Simulation summary

2H-Si0.5Ge0.5 | GFN1-xTB (tight binding) | max. Γ phonon freq. (computed cell) 332.9 1/cm | ΔE_mix vs. P63/mmc Si and P63/mmc Ge -49.62 meV/atom
CdN2F2 in No. 12 | SevenNet-0+D3(BJ) (machine-learned potential) (remark: doubtful: the result may have an error that comes from the set-up or the analysis) | max. Γ phonon freq. (computed cell) 2468 1/cm
RbTlAu2Te2 in No. 12 | GGA-PBEsol | max. Γ phonon freq. (computed cell) 154.1 1/cm
NbAu3 in No. 166 | PET-OMat-S (machine-learned potential) | max. Γ phonon freq. (computed cell) 147.1 1/cm
Si2Te3S in Cm | LDA | max. Γ phonon freq. (computed cell) 515.8 1/cm
ordered Al0.5Ga0.5Se0.5S0.5 in No. 6 | HSE06+D3 | max. Γ phonon freq. (computed cell) 434.9 1/cm | mixing enthalpy with respect to P2/m Ga2SeS and P2/m Al2SeS -17.66 meV/atom
Ba2Pb2SbSe2Br in No. 139 | optB88-vdW | max. Γ phonon freq. (computed cell) 143.1 1/cm
Mg2ZrIn5 in No. 21 | MACE-MPA-0 (machine-learned potential) | max. Γ phonon freq. (computed cell) 188.5 1/cm
SrPbBr2Cl2 in No. 115 | r²SCAN | max. Γ phonon freq. (computed cell) 165.6 1/cm
H2InI2Br3 in No. 1 | HSE06+D3(BJ) | max. Γ phonon freq. (computed cell) 2174 1/cm | mixing enthalpy with respect to P1 H2InI5 and P1 H2InBr5 12.31 meV/atom
HgSe in Cmc21 | Stillinger-Weber (force field) | max. Γ phonon freq. (computed cell) 216.3 1/cm
PbSnSeS in No. 12 | LDA | max. Γ phonon freq. (computed cell) 202.7 1/cm
In2PbCl6 in No. 146 | GGA-PBEsol | max. Γ phonon freq. (computed cell) 267.7 1/cm
Ba3GeO in No. 221 | LDA | max. Γ phonon freq. (computed cell) 341.7 1/cm
Bi2O2Se in No. 71, keeping the Bi2O2S lattice | BEEF-vdW | max. Γ phonon freq. (computed cell) 477.5 1/cm
Cs2Ag2SiC3 in Pmm2 | r2SCAN+D3(BJ) | max. Γ phonon freq. (computed cell) 2010 1/cm